Simulation summary

(cyclopentadienyl)indium adsorbed on a full inhibitor layer of (dimethylamino)trimethylsilane (bound by SiMe3(NMe2) + H* → SiC3H9* + C2H7N; 2.5 per nm²), less one molecule per cell, on OH-terminated amorphous HfO2 (6.7 OH nm⁻²) (cell footprint 1.19 nm²) was studied in transition-state theory on rev-vdW-DF2//r²SCAN+rVV10 (remark: not checked against measurements; one patch of a glass that a learned potential made; with estimated vibrations), where its Arrhenius activation energy of molecular desorption at 250 °C equals 0.50 eV, its 150 °C rate constant for desorption as the intact molecule, as log10(k/s⁻¹) equals 10.1, its 250 °C rate constant for desorption as the intact molecule, as log10(k/s⁻¹) equals 11.3 and its 350 °C rate constant for desorption as the intact molecule, as log10(k/s⁻¹) equals 12.1.
Within transition-state theory on r²SCAN+rVV10, bis(ethylcyclopentadienyl)ruthenium adsorbed on a full inhibitor layer of (dimethylamino)dimethyl(octyl)silane (bound by SiMe2(nOct)(NMe2) + H* → SiC10H23* + C2H7N; 2.8 per nm²), less one molecule per cell, on OH-terminated amorphous SiO2 (4.1 OH nm⁻²) (cell footprint 1.45 nm²) (remark: not checked against measurements; a better pose may have been missed; one patch of a glass that a learned potential made; the reference layer relaxed to a lower form; the slab has a lower form; with estimated vibrations) is found to have an Arrhenius activation energy of molecular desorption at 250 °C of 0.72 eV, a log₁₀ of the Arrhenius prefactor for desorption of the intact molecule, in s⁻¹, at 250 °C of 18.2, a 150 °C rate constant for desorption as the intact molecule, as log10(k/s⁻¹) of 9.6, a 250 °C rate constant for desorption as the intact molecule, as log10(k/s⁻¹) of 11.3 and a 350 °C rate constant for desorption as the intact molecule, as log10(k/s⁻¹) of 12.4.
WCl5 adsorbed on a full inhibitor layer of butanethiol (bound by BuSH → C4H9S* + ½ H2; 6.1 per nm²) on bare W(110) slab (cell footprint 1.48 nm²) was studied in transition-state theory on optB88-vdW//r²SCAN+rVV10 (remark: not checked against measurements; the adsorbed precursor is ionized, so this holds only at about one per cell; with estimated vibrations), where its Arrhenius activation energy of molecular desorption at 400 °C equals 1.03 eV, its 250 °C rate constant for desorption as the intact molecule, as log10(k/s⁻¹) equals 7.0, its 400 °C rate constant for desorption as the intact molecule, as log10(k/s⁻¹) equals 9.2 and its 550 °C rate constant for desorption as the intact molecule, as log10(k/s⁻¹) equals 10.6.
Tricarbonyl(trimethylenemethane)ruthenium adsorbed on a full inhibitor layer of imidazole (bound by imidazole → C3H3N2* + ½ H2; 4.4 per nm²) on bare Ru(0001) slab (cell footprint 1.57 nm²) was studied in transition-state theory on r²SCAN+rVV10 (remark: not checked against measurements; with estimated vibrations), where its Arrhenius activation energy of molecular desorption at 250 °C equals 0.52 eV, its log₁₀ of the Arrhenius prefactor for desorption of the intact molecule, in s⁻¹, at 250 °C equals 17.6, its 150 °C rate constant for desorption as the intact molecule, as log10(k/s⁻¹) equals 11.3 and its 250 °C rate constant for desorption as the intact molecule, as log10(k/s⁻¹) equals 12.5.
Within transition-state theory on rev-vdW-DF2//r²SCAN+rVV10, tetrakis(dimethylamido)hafnium adsorbed on a full inhibitor layer of acetylacetone (enol) (bound by Hacac + OH* → C5H7O2* + H2O; 2.5 per nm²), less one molecule per cell, on disordered RuO2 layer on Ru(0001), with 3.8 OH per nm² (a model of ruthenium's native oxide) (1.57 nm² cell) (remark: not checked against measurements; its electronic state is in doubt; one patch of a glass that a learned potential made; with estimated vibrations) is found to have an Arrhenius activation energy of molecular desorption at 250 °C of 1.21 eV, a 150 °C rate constant for desorption as the intact molecule, as log10(k/s⁻¹) of 4.7, a 250 °C rate constant for desorption as the intact molecule, as log10(k/s⁻¹) of 7.4 and a 350 °C rate constant for desorption as the intact molecule, as log10(k/s⁻¹) of 9.3.
Within transition-state theory on optB88-vdW//r²SCAN+rVV10, tetrakis(ethylmethylamido)hafnium adsorbed on (110) face of molybdenum with a half monolayer of atomic oxygen adsorbed in threefold hollow positions (2×1 periodicity) (cell footprint 1.12 nm²) (remark: not checked against measurements; crowded by its periodic images) is found to have an Arrhenius activation energy of molecular desorption at 250 °C of 2.54 eV, a 150 °C rate constant for desorption as the intact molecule, as log10(k/s⁻¹) of -6.1, a 250 °C rate constant for desorption as the intact molecule, as log10(k/s⁻¹) of -0.3, a 350 °C rate constant for desorption as the intact molecule, as log10(k/s⁻¹) of 3.6 and a 450 °C rate constant for desorption as the intact molecule, as log10(k/s⁻¹) of 6.4.
Within transition-state theory on rev-vdW-DF2//r²SCAN+rVV10, iodoethane adsorbed on pristine (100) surface of TiN (cell footprint 1.16 nm²) (remark: not checked against measurements) is found to have an Arrhenius activation energy of molecular desorption at 250 °C of 0.50 eV, a 150 °C rate constant for desorption as the intact molecule, as log10(k/s⁻¹) of 10.1, a 250 °C rate constant for desorption as the intact molecule, as log10(k/s⁻¹) of 11.3, a 350 °C rate constant for desorption as the intact molecule, as log10(k/s⁻¹) of 12.1 and a 450 °C rate constant for desorption as the intact molecule, as log10(k/s⁻¹) of 12.6.
(cyclopentadienyl)tris(dimethylamido)hafnium adsorbed on a full inhibitor layer of isopropanol (bound by iPrOH → C3H7O* + ½ H2; 3.4 per nm²), less one molecule per cell, on bare Cu(111) slab (cell footprint 1.48 nm²) was studied in transition-state theory on optB88-vdW//r²SCAN+rVV10 (remark: not checked against measurements; with estimated vibrations), where its Arrhenius activation energy of molecular desorption at 250 °C equals 1.17 eV, its 150 °C rate constant for desorption as the intact molecule, as log10(k/s⁻¹) equals 5.2, its 250 °C rate constant for desorption as the intact molecule, as log10(k/s⁻¹) equals 7.9 and its 350 °C rate constant for desorption as the intact molecule, as log10(k/s⁻¹) equals 9.7.
Bis(cyclopentadienyl)dihydridomolybdenum adsorbed on OH-terminated amorphous Ta2O5 (4.7 OH nm⁻²) (cell footprint 1.27 nm²) was studied in transition-state theory on ωB97M-V//r²SCAN+rVV10 (remark: not checked against measurements; one patch of a glass that a learned potential made; the slab has a lower form), where its Arrhenius activation energy of molecular desorption at 250 °C equals 1.38 eV, its 150 °C rate constant for desorption as the intact molecule, as log10(k/s⁻¹) equals 1.3, its 250 °C rate constant for desorption as the intact molecule, as log10(k/s⁻¹) equals 4.5, its 350 °C rate constant for desorption as the intact molecule, as log10(k/s⁻¹) equals 6.6 and its 450 °C rate constant for desorption as the intact molecule, as log10(k/s⁻¹) equals 8.1.
Within transition-state theory on optB88-vdW//r²SCAN+rVV10, tetrakis(dimethylamido)hafnium adsorbed on a full inhibitor layer of benzoic acid (bound by PhCOOH + NH2* → C7H5O2* + NH3; 4.3 per nm²) on amorphous Si3N4 with 4.3 NH2 and 4.3 NH per nm² (1.16 nm² cell) (remark: not checked against measurements; one patch of a glass that a learned potential made; the slab has a lower form; with estimated vibrations) is found to have an Arrhenius activation energy of molecular desorption at 250 °C of 0.89 eV, a 150 °C rate constant for desorption as the intact molecule, as log10(k/s⁻¹) of 8.5, a 250 °C rate constant for desorption as the intact molecule, as log10(k/s⁻¹) of 10.5 and a 350 °C rate constant for desorption as the intact molecule, as log10(k/s⁻¹) of 11.9.
Within transition-state theory on HSE06-D3(BJ)//r²SCAN+rVV10, tricarbonyl(trimethylenemethane)ruthenium adsorbed on a full inhibitor layer of (dimethylamino)trimethylsilane (bound by SiMe3(NMe2) → SiC4H12N* + CH3*; 0.9 per nm²) on clean a-Al2O3 surface (cell footprint 1.11 nm²) (remark: not checked against measurements; one patch of a glass that a learned potential made; with estimated vibrations) is found to have an Arrhenius activation energy of molecular desorption at 250 °C of 0.90 eV, a 150 °C rate constant for desorption as the intact molecule, as log10(k/s⁻¹) of 6.8, a 250 °C rate constant for desorption as the intact molecule, as log10(k/s⁻¹) of 8.9 and a 350 °C rate constant for desorption as the intact molecule, as log10(k/s⁻¹) of 10.3.
Within transition-state theory on HSE06-D3(BJ)//r²SCAN+rVV10, HfCl4 adsorbed on a full inhibitor layer of (dimethylamino)trimethylsilane (bound by SiMe3(NMe2) + H* → SiC3H9* + C2H7N; 2.8 per nm²), less one molecule per cell, on hydroxylated wz-ZnO(0001) slab with a bridging OH surface density of 5.6 nm⁻² (cell footprint 1.44 nm²) (remark: not checked against measurements; the polar slab has an unscreened field; with estimated vibrations) is found to have an Arrhenius activation energy of molecular desorption at 250 °C of 3.86 eV, a 150 °C rate constant for desorption as the intact molecule, as log10(k/s⁻¹) of -28.1, a 250 °C rate constant for desorption as the intact molecule, as log10(k/s⁻¹) of -19.3 and a 350 °C rate constant for desorption as the intact molecule, as log10(k/s⁻¹) of -13.3.